| compound | symmetry | system | functional | remark | result |
|---|---|---|---|---|---|
| Cd₃SeTe₂ | P6₃mc, #186 | - | r²SCAN | - | lattice constant a 4.537 Å; lattice constant c 22.26 Å |
| C₆Hf₃NbTa₂ | P-1, #2 | Cᵢ×, simulation box of 24 atoms | r²SCAN | - | density of states within about 0.4 eV of the Fermi level 0.230 states/eV per atom |
| Ni₃Pt₂Sn₄ | P3m1, #156 | (11-20)-oriented surface, film 8.3 angstroms in thickness | r²SCAN | - | density of states within about 0.2 eV of the Fermi level 0.584 states/eV per atom |
| IrMgSc₂ | - | (110)-cut slab, film thickness ~9 Å, plane indexed on the ordered lattice, Ru replacing the outermost Ir atoms | HISS | - | calculated band gap 0.0 eV |
| BeMgP₄PbSn | I-4, #82 | - | r²SCAN | - | hole mass (harmonic mean over directions) 0.238 m_e; shear modulus (Hill average) 36.22 GPa; Young's modulus (Hill average) 91.88 GPa; elastic constant C11 94.70 GPa; elastic constant C12 51.18 GPa; elastic constant C13 49.08 GPa |
| As₂Ga₂In₅P₅ | Imm2, #44 | Te_As (next to 4 In), substitution level 1/4 | DFT-LDA | doubtful: it includes the strain energy of another functional's geometry | substitution energy 0.8 eV |
| B₂HgO₆Sn | R-3, #148 | - | HSEsol | - | mean electron mass 0.45 m_e |
| Pd₂Sb₂Sr | - | (100)-cut slab, ~14 Å thick, outermost Pd replaced by Ni | GGA-PBEsol | - | density of states within about 0.2 eV of the Fermi level 0.498 states/eV per atom |